Calculated properties

compound	symmetry	functional	calculated min. direct gap [eV]	experiment
matlockite-type BaFI	P4/nmm	DFT-PBEsol	3.741	-
diamond cubic Si	-	GW (G0W0@PBE)	3.212	smallest direct gap 3.4 eV (298 K, at Γ)